First-principles data

Mg2SO (No. 123) | DFT (PBE) | atomic volume 14 Å3/atom
MgCoO2 (magnesium cobalt oxide) (No. 8), +1% biaxial strain in the (100) plane | MACE-MPA-0 (machine-learned potential) | atomic volume 12 Å3/atom
LiInS2 (lithium indium sulfide) (No. 156) | DFT-LDA | direction-averaged hole mass mh (harmonic mean) 0.731 mₑ
TiMoSe3Te (No. 11), +1% uniaxial strain along [100], other dimensions held | rev-vdW-DF2 | density of states within about 0.4 eV of the Fermi energy 0.356 states/eV per atom | total energy per atom referenced to zero strain 0.900 meV/atom | uniaxial stress (+ tensile, − compressive) 1.340 GPa
CaAgZn intermetallic (No. 12), +1.5% biaxial strain in the (001) plane | DFT (PBEsol) | calculated band gap Eg 0.0 eV
ZrTi2MoN4 (zirconium titanium molybdenum nitride) (No. 160), +1.2% biaxial strain in the (10-10) plane | DFT (PBEsol) | lattice strain Δd/d0 of the (10-10) planes -1.131 %
GeZnSSe (No. 187), at 3 GPa | HSE06@PBE | calculated band gap Eg 0.7 eV
Al2TaNbSe8 (aluminum tantalum niobium selenide) (No. 12), on the lattice of V2TaNbSe8 | DFT-LDA | nearest-neighbor distance averaged over all atoms 2.460 Å | average of the 6 shortest interatomic distances from the Al site 2.459 Å
AlFeO3 (R3c) | r2SCAN meta-GGA (remark: not the ground state) | net magnetization 1.0 μB/atom [measured: AlFeO3 (orthorhombic, Pna21): saturation moment per atom 0.08 μB (powder, approximate, spontaneous magnetization per Fe)]
Ge7Sn5 (No. 146) | GFN1-xTB (tight binding) | lowest Γ-point phonon frequency excluding acoustic modes (imaginary reported as negative) 39.22 cm^-1
LaBiAl2O6 (lanthanum bismuth aluminum oxide) (No. 123) | DFT (PBE) (remark: doubtful) | direction-averaged hole mass mh (harmonic mean) 1.243 mₑ
SrCaVO4 (strontium calcium vanadium oxide) (No. 107), -0.8% uniaxial strain along [001] | DFT (PBEsol) | net magnetization 0.1 μB/atom
SnGe2Si3N8 (Pm), -3% uniaxial strain along [100], other dimensions held | HSE06@PBE | calculated band gap Eg 4.1 eV
Sr2PbNbO6 (strontium lead niobium oxide) (No. 87) | LAK | density of states within about 0.2 eV of the Fermi energy 0.191 states/eV per atom
Ba2SbI (No. 156) | GW (G₀W₀@PBE) | calculated direct gap Eg,dir 2.415 eV
CaZn3O4 (calcium zinc oxide) (No. 160) | PBE+D3 | calculated direct gap Eg,dir 1.089 eV